Within MS0, iron(IV) fluoride (space group #65) (ε = +1.5% along [100], all other strain components zero) (remark: not the ground state) is found to have a calculated bandgap energy of 1.20 eV.